Simulation summary

GLLB-SC gives CaGa2As2 (P21/c) a computed band gap of 1.75 eV.

DFT-LDA gives ZrTi$_{2}$TaVN$_{5}$ (Imm2) (-3% [001] uniaxial strain) a computed band gap of 0.00 eV.

GGA-PBE predicts that Si$_{4}$Ge$_{3}$C (P$\bar{4}$3m) (+1% [111] uniaxial strain) has a computed band gap of 0.00 eV.

PBEsol+U predicts that o-hafnium oxide (Pca2$_{1}$) has a computed band gap of 4.13 eV. As measured, HfO2 (phase not stated) has a band gap of 6.0 eV (gate oxide).

DFT-LDA predicts that Mg$_{3}$CuO$_{4}$ (Pm$\bar{3}$m) ((001) plane strained biaxially by -1%) has a computed band gap of 0.00 eV.

r2SCAN meta-GGA gives a 2D sheet of HfPtSeSTe$_{2}$ a computed band gap of 0.00 eV.

HSE06@PBE predicts that HfSn$_{2}$SiO$_{8}$ (Pmmm) ((001) plane strained biaxially by -1%) has a computed band gap of 3.71 eV.

r2SCAN+rVV10 gives ordered W$_{0.5}$Mo$_{0.5}$STe (P$\bar{6}$m2) (at p = 2 GPa) (remark: doubtful: the gap is so narrow that the bands may be crossed or inverted) a computed band gap of 0.02 eV.